DFT results

With DFT-PBEsol, we obtain for Hg2Be5S7 (I-4m2) (remark: without LO-TO splitting) a highest-frequency Γ mode without LO–TO splitting of 624 1/cm.
With PET-MAD-S 1.6 (machine-learned potential), we obtain for Li2CuTaSe2S2 (Fmm2) (remark: without LO-TO splitting) a highest-frequency Γ mode without LO–TO splitting of 410 1/cm.
Calculations on InGa4Al2Sb7 (R3m) with MACE-MPA-0 (machine-learned potential) (remark: without LO-TO splitting) yield a highest-frequency Γ mode without LO–TO splitting of 283 1/cm.
Calculations on MgCd2SSe2 (Cm) with PET-OMat-S+D3(BJ) (machine-learned potential) (remark: without LO-TO splitting) yield a highest-frequency Γ mode without LO–TO splitting of 340 1/cm.
With DFT-PBEsol, we obtain for BaSr2ZnTe4 (P2/m) (remark: without LO-TO splitting) a highest-frequency Γ mode without LO–TO splitting of 161 1/cm.
With DFT-PBEsol, we obtain for Zr4Ti2WBi (Amm2) (remark: without LO-TO splitting) a highest-frequency Γ mode without LO–TO splitting of 228 1/cm.
With PET-OMat-S (machine-learned potential), we obtain for HfC (Fm-3m) (at the lattice parameters of TiC) (remark: without LO-TO splitting) a highest-frequency Γ mode without LO–TO splitting of 609 1/cm.
With DFT-PBEsol, we obtain for Ag2LiSbS4 (I-42m) (remark: without LO-TO splitting) a highest-frequency Γ mode without LO–TO splitting of 343 1/cm.
With DFT-PBEsol, we obtain for AgCuS (Cmcm) ((001) biaxial strain, ε = -2%) (remark: without LO-TO splitting) a highest-frequency Γ mode without LO–TO splitting of 330 1/cm.
Calculations on SrH2F4 (Fddd) with PET-MAD-S 1.6 (machine-learned potential) (remark: without LO-TO splitting) yield a highest-frequency Γ mode without LO–TO splitting of 1603 1/cm.
Calculations on Cr2Cu3Ge (P6_3/mmc) with SevenNet-0 (machine-learned potential) (remark: not the ground state; without LO-TO splitting) yield a highest-frequency Γ mode without LO–TO splitting of 385 1/cm.
With PET-OMat-S (machine-learned potential), we obtain for CaAuSb (P63mc) (remark: without LO-TO splitting) a highest-frequency Γ mode without LO–TO splitting of 190 1/cm.
With PET-OMAD-S (machine-learned potential), we obtain for PbHgSe2 (P3m1) (remark: without LO-TO splitting) a highest-frequency Γ mode without LO–TO splitting of 184 1/cm.
Calculations on Hf10In6N (P-31m) with PET-OMat-S (machine-learned potential) (remark: without LO-TO splitting) yield a highest-frequency Γ mode without LO–TO splitting of 369 1/cm.
With DFT-r2SCAN, we obtain for ScInAl2O6 (Cm) (remark: without LO-TO splitting) a highest-frequency Γ mode without LO–TO splitting of 805 1/cm.
Calculations on Sc4AlC2Pb (P-6m2) with PET-OMAD-S (machine-learned potential) (remark: without LO-TO splitting) yield a highest-frequency Γ mode without LO–TO splitting of 518 1/cm.
With DFT-r2SCAN, we obtain for Ba2CN2Cl2 (C2/m) (remark: without LO-TO splitting) a highest-frequency Γ mode without LO–TO splitting of 2042 1/cm.
With DFT-PBEsol, we obtain for SrCrF6 (Fm-3m) (remark: without LO-TO splitting) a highest-frequency Γ mode without LO–TO splitting of 636 1/cm.
With DFT-PBEsol, we obtain for TiVO3 (Pm-3m) (remark: not the ground state; without LO-TO splitting) a highest-frequency Γ mode without LO–TO splitting of 660 1/cm.
Calculations on CuNbSe3 (C2/m) with MACE-MPA-0 (machine-learned potential) (remark: without LO-TO splitting) yield a highest-frequency Γ mode without LO–TO splitting of 257 1/cm.
Calculations on Ti5Ni4Al (P4/mmm) with DFT-PBEsol (remark: without LO-TO splitting) yield a highest-frequency Γ mode without LO–TO splitting of 309 1/cm.
Calculations on Mg2Ni (Fm-3m) with EAM (force field) (remark: without LO-TO splitting) yield a highest-frequency Γ mode without LO–TO splitting of 242 1/cm.
With PET-MAD-S 1.6 (machine-learned potential), we obtain for BaCu2S2 (I4/mmm) (remark: without LO-TO splitting) a highest-frequency Γ mode without LO–TO splitting of 297 1/cm.
Calculations on Hf4AlC2As (P-6m2) with PET-OMat-S (machine-learned potential) (remark: without LO-TO splitting) yield a highest-frequency Γ mode without LO–TO splitting of 560 1/cm.